Computed values

| Crystal | Space group | Method | Result |
|---|---|---|---|
| hexagonal InAu2Bi | P-6m2, #187 | optB88-vdW | C33 113.4 GPa; C44 20.30 GPa; ν_VRH 0.400 |
| trigonal TaNbC | P3m1, #156 | DFT-r2SCAN | C33 490.7 GPa; C44 114.8 GPa |
| trigonal Ti5NbN6 | P-3m1, #164 | DFT-PBE | C33 484.7 GPa; C44 206.4 GPa; ν_VRH 0.235 |
| trigonal Al4GaB7N12 | P3m1, #156 | DFT-PBEsol | C33 695.1 GPa; C44 139.4 GPa; frequency of the highest optical mode at Γ in the computed cell 1123 cm⁻¹; E_mix (ref. AlB2N3 and AlGa2N3, both P3m1) 57.53 meV per atom; ν_VRH 0.241; Vickers hardness predicted by an empirical model 25.40 GPa |
| tetragonal FeCo2Ni | P4/mmm, #123 | DFT-PBEsol | C33 299.9 GPa; C44 170.9 GPa; maximum atom-resolved spin moment 2.583 Bohr magnetons |
| trigonal Pb3S2Se | P-3m1, #164 | DFT-PBEsol | C33 82.73 GPa; C44 49.74 GPa; ν_VRH 0.267 |
| TaNbN2 | P-6m2 | DFT-PBEsol | C33 833.0 GPa; C44 244.8 GPa |
| trigonal YScAlN3 | P3m1, #156 | DFT-PBEsol | C33 428.9 GPa; C44 125.0 GPa |